[GGA-PBEsol] BaSiP2O8 [C2/m], -2.4% biaxial strain in the (001) plane: mean in-plane stress, positive in tension = -6.732 GPa